Simulation summary

GaAl2C (space group P63/mmc), (10-10) surface, 5.3 Å film by HSE06 -> density of states within about 0.2 eV of the Fermi energy 0.277 states/eV per atom
MgScZr intermetallic, (100)-oriented slab, about 8 Å thick, with Al for the outermost Mg by LDA -> electron work function 3.07 eV